Calculated properties

| compound | symmetry | theory | formation energy [eV/atom] |
|---|---|---|---|
| Cu₄IrTa | F4̄3m | PBEsol | -0.15 |